crystal  symmetry  functional  calculated E_onset − E_g [eV]  threshold energy for direct absorption of 10 per micrometer [eV]  direct absorption coefficient at 589 nm [per μm]  photovoltaic efficiency limit of a 0.5 μm film from direct optical transitions [%]
AgMg2InS4  Cm  r2SCAN shifted to the HSE06 gap  0.23  3.99  1.3  21.8